Crystal & Symmetry & System & Theory & Result \\
\hline
ScZr2Pt9 & P4/mmm & - & r2SCAN meta-GGA & N(E$_F$) with SOC 0.30 per eV per atom; SOC-corrected cohesive energy 6.22 eV/atom \\
monoclinic C$_8$H$_{20}$N$_4$P$_2$S$_2$ & No. 14 & - & r2SCAN+rVV10 & CBM effective mass 6.30 m_0 \\
monoclinic Ce$_2$MnRb$_2$Se$_6$ & No. 12 & - & r2SCAN+rVV10 & volume 32.0 Å3/atom \\
tetragonal AgGa$_6$La & No. 123 & - & r2SCAN meta-GGA & plasma frequency 4.32 eV; rms electron group velocity at E$_F$ 8.04 ×10⁵ m/s; figure of merit ρ$_{0λ}$ 22.9 ×10⁻¹⁶ Ω m²; ω$_p$,min 3.40 eV; maximum plasma energy ħω_p 4.71 eV; ρλ product along the best axis 19.8 ×10⁻¹⁶ Ω m² \\
orthorhombic IrPtRhTa & No. 47 & - & r2SCAN meta-GGA & 400–700 nm absorption cross section per volume of a sphere in water in the small-particle limit 6.0 μm²/μm³; 700–1350 nm absorption cross section per volume of a sphere in water in the small-particle limit 3.5 μm²/μm³ \\
monoclinic Ag$_3$La$_6$Zn & No. 11 & - & r2SCAN meta-GGA & NN La–Ag separation 3.00 Å; NN La–Zn separation 3.03 Å \\
Rb3LaSb2O8 & P-3m1 & - & r2SCAN shifted to the HSE06 gap & refractive index at 589 nm (E ⊥ c) 1.74; index of refraction for c-polarized light (589 nm) 1.80 \\
β-SeSn & - & Sn-119 Mossbauer data & r2SCAN+rVV10 & δ$_{IS}$ (Sn, rel. to CaSnO$_3$ or SnO$_2$) 3.43 mm/s; electric quadrupole splitting at the tin nucleus 1.15 mm/s; principal component of the electric field gradient at the tin site -13.8 ×10²¹ V/m²; Sn quadrupolar asymmetry parameter η$_Q$ 0.08 \\
tetragonal Ca$_2$Cu$_3$NiSn$_4$ & No. 115 & - & r2SCAN meta-GGA & real part of the dielectric function at 633 nm -7.1; imaginary part of the dielectric constant at a wavelength of 633 nm 9.7 \\
hexagonal Pd$_3$Sr$_2$Zn & No. 194 & - & r2SCAN meta-GGA & real part of the dielectric function at 633 nm -3.8; imaginary part of the dielectric constant at a wavelength of 633 nm 16 \\
orthorhombic GaLaMg & No. 62 & - & r2SCAN meta-GGA & average net Bader charge per La atom 1.22 e; average net Bader charge per Mg atom 1.32 e; average net Bader charge per Ga atom -2.53 e \\
orthorhombic OY$_6$ & No. 62 & - & r2SCAN meta-GGA & NN Y–O separation 2.40 Å \\
monoclinic OTe$_2$Y$_2$ & No. 12 & - & r2SCAN + spin-orbit coupling & magnitude of the valence-band spin splitting 0.00 meV; coefficient α of the SOC-induced valence-band spin splitting 0.00 eV Å; SOC-induced conduction-band spin splitting 0.00 meV; spin-splitting coefficient α$_{CB}$ 0.00 eV Å \\
cubic perovskite F$_3$MgTl & - & - & r2SCAN meta-GGA & E$_f$ -3.07 eV/atom \\
CuAu4Zn7 & P-1 & - & r2SCAN meta-GGA & ρλ along the worst axis 15.5 ×10⁻¹⁶ Ω m² \\
orthorhombic GeLiO$_4$Sc & No. 62 & - & r2SCAN shifted to the HSE06 gap & refractive index along the a axis at 589 nm 1.85; real part of the refractive index for E ∥ b at 589 nm 1.82; index of refraction for c-polarized light (589 nm) 1.84 \\